Calculated properties

- one Zr atom on free-standing monolayer 1H-WS2 with O in place of one S of the upper face, where it lands from below: r2SCAN+rVV10 (remark: this method missed its lab check) height above the sheet's mid-plane -3.23 Å
- one Y atom on a free-standing 1H-MoSe2 sheet with a MoSe3 vacancy complex cut from the top side, three Se neighbours of the missing Mo being absent, at the transition state for passing through: r2SCAN+rVV10 height above the sheet's mid-plane -0.66 Å, Bader charge of Y 1.71 e, Hirshfeld moment of Y 0.23 μB, net spin moment 3 μB, shortest Y-Se distance 2.67 Å, shortest Y-Mo distance 3.10 Å
- one Ca atom on free-standing monolayer 1H-NbS2 with one S vacancy in the upper face, at the transition state for passing through: rev-vdW-DF2 height above the sheet's mid-plane -0.29 Å, Bader charge of Ca 1.35 e, Hirshfeld moment of Ca 0.00 μB, net spin moment 0.0 μB, shortest Ca-S distance 2.54 Å, shortest Ca-Nb distance 3.25 Å
- one Pb atom on a free-standing trigonal-prismatic (1H) MoTe2 monolayer missing one Te atom from its upper face, where it lands from above: r2SCAN+rVV10 (remark: this method missed its lab check) height above the sheet's mid-plane 2.34 Å